1. RhCl(PF₃)₂ adsorbed on Rh(211) already carrying 7.3 CO adsorbates per square nanometre, 1.78 nm² surface supercell: rev-vdW-DF2 (remark: this method missed its lab check on clean surfaces; it may split as it lands; a bond is so stretched that an adsorbate may be little more than its pieces; an adsorbed state may be short-lived) E_ads − E_ads(clean surface), positive if weaker 1.10 eV
2. SiH₃SiH₂SiH₂/Si-terminated Mo₃Si(110) with an Cl precoverage of 8.9 nm⁻², 1.35 nm² surface supercell: rev-vdW-DF2 (remark: this method missed its lab check on clean surfaces; the surface itself rearranges; the layer rearranges into a higher form than its reference, and a lower one may exist; an adsorbed state may be short-lived; an adsorbate has partly split) E_ads − E_ads(clean surface), positive if weaker 2.21 eV
3. CH₃CH₂O adsorbed on Ru(0001) precovered with 1.3 cod per nm², 1.59 nm² cell, cod: 1,5-cyclooctadiene: optB88-vdW//rev-vdW-DF2 (remark: the same calculation in rev-vdW-DF2 missed its lab check on clean surfaces; the clean surface's cell may differ in width) E_ads − E_ads(clean surface), positive if weaker 0.14 eV
4. CH₃OH(ads) on Mo(321) precovered with cyclopentadienyl (Cp) groups at 2.4 per nm², 1.67 nm² surface supercell: RPBE//rev-vdW-DF2 (remark: the same calculation in rev-vdW-DF2 missed its lab check on clean surfaces; the layer has a lower arrangement that the search missed; the clean surface's cell may differ in width) E_ads − E_ads(clean surface), positive if weaker 0.61 eV
5. Si₃H₈ adsorbed on Si-terminated CoSi₂(111) precovered with 4.0 (Cp) per nm², 1.49 nm² surface supercell: optB88-vdW//rev-vdW-DF2 (remark: the same calculation in rev-vdW-DF2 missed its lab check on clean surfaces; the layer has a lower arrangement that the search missed; the clean surface's cell may differ in width) E_ads − E_ads(clean surface), positive if weaker -0.11 eV
6. SiH3 adsorbed on Si-terminated tetragonal MoSi2(112) precovered with 3.6 (Cp) per nm², 1.65 nm² cell: r²SCAN+rVV10//rev-vdW-DF2 (remark: the same calculation in rev-vdW-DF2 missed its lab check on clean surfaces; the layer rearranges into a higher form than its reference, and a lower one may exist; the search may have missed a lower arrangement of the layer; the clean surface's cell may differ in width) E_ads − E_ads(clean surface), positive if weaker 0.45 eV